At the MACE-MPA-0 (machine-learned potential) level, Heusler TaRu2Al shows a lowest optical-branch frequency at the BZ center (negative for an imaginary mode) of 177.6 1/cm.